Simulation summary

When Sc₂ZnAl₂ (100) (space group P4/mbm) (6.5 Å thick) is calculated with HSE12s, the work function Φ is 3.46 eV.